TaVW6 [Cmmm] by PET-OMat-S (machine-learned potential) => E_form -0.07 eV/atom
MnRbCsCl₄Br₂ [I4̄m2] by PET-OMat-S (machine-learned potential) => E_form -1.54 eV/atom
Ba-Ni-Al compound Ba₂NiAl [R3m] by PBEsol => E_form -0.13 eV/atom
Nb-Mo-Co compound Nb₆Mo₅Co [Immm] by PBEsol => E_form -0.10 eV/atom
HfRuBr₆ (hafnium ruthenium bromide) [P3̄1m] by r²SCAN+rVV10 => E_form -1.35 eV/atom
Mg-Sc-Cu compound Mg₂Sc₂Cu [I4/mmm] by PET-OMat-S (machine-learned potential) => E_form -0.12 eV/atom
W5VN6 [P3m1] by SCAN (remark: doubtful: it includes the strain energy of another functional's geometry) => E_form -0.22 eV/atom
Mg3Ni3P4 [P-43m] by PBEsol => E_form -0.45 eV/atom
ordered CaAuSi₀.₇₅Ge₀.₂₅ [R3] by PBEsol => E_form -0.62 eV/atom
Ni₈Li₃ZnGe₄ (nickel lithium zinc germanide) [I4/mmm] by r²SCAN => E_form -0.14 eV/atom
PdNiCuSn [Pmmm] by optB86b-vdW => E_form -0.24 eV/atom
VSiC₂ [P3m1] by r²SCAN+D3(BJ)-ATM (remark: doubtful: it includes the strain energy of another functional's geometry) => E_form -0.09 eV/atom
Al₇P₂As₃Sb₂ [Cm] by r²SCAN => E_form -0.52 eV/atom
Cr₄Ge₂CN [P3̄m1], FM ordering by r²SCAN => E_form -0.17 eV/atom
Rh4NiAl5 [P4/mmm] by r²SCAN+rVV10 => E_form -1.05 eV/atom
PbIn₂HgI₃Cl [P1], ordering with P1 symmetry, 40% of pairs unlike by N12 (remark: doubtful: it includes the strain energy of another functional's geometry) => E_form -0.50 eV/atom
YScSb (yttrium scandium antimonide) [I4/mmm] by PBEsol => E_form -0.91 eV/atom
Mg-Cd-Ag-Cu compound Mg₂Cd₃AgCu₂ [C222] by SevenNet-l3i5 (machine-learned potential) => E_form -0.05 eV/atom
Ru-Cu compound Ru₇Cu [Fm3̄m] by MACE-MPA-0 (machine-learned potential) => E_form 0.26 eV/atom
CaNi₄O₈ (calcium nickel oxide) [R3̄m] by r²SCAN => E_form -1.40 eV/atom
Re-In compound Re₅In [Cmmm] by SevenNet-l3i5 (machine-learned potential) => E_form 0.34 eV/atom
Ti-Ta-Sn compound Ti₃TaSn₂ [P3̄m1] by HSE06 (remark: doubtful: it includes the strain energy of another functional's geometry) => E_form -0.33 eV/atom
YCo₂B₂ (yttrium cobalt boride) [I4/mmm] by r²SCAN => E_form -0.55 eV/atom
In₂Cu₂NiAuZr₂ [P4̄m2] by PBEsol => E_form -0.39 eV/atom